Computed values

Task: estimate the r²SCAN on HSE06 geometries result for the fluorine–boron complex ($\mathrm{F_{O}}$–$\mathrm{B_{Si}}$) in α-quartz silica [P3$_{2}$21] (defect charge -1, electron spin 1/2, point symmetry ~C1) (remark: this charge is never the stable one).
Answer: total net spin on boron atoms 0.01 electrons, total net spin on fluorine atoms 0.11 electrons, total net spin on oxygen atoms 0.24 electrons and total net spin on silicon atoms 0.65 electrons

Q: What does DD-PBE0 on HSE06 geometries give for the nitrogen–boron complex ($\mathrm{N_{Si}}$–$\mathrm{B_{Si}}$) in diamond cubic silicon [Fd$\bar{3}$m] (charge state -1, total spin 1/2, approximate point group C3v) (remark: sensitive to the k-mesh)?
A: The total net spin on boron atoms is 0.35 electrons, the total net spin on nitrogen atoms is 0.03 electrons and the total net spin on silicon atoms is 0.62 electrons.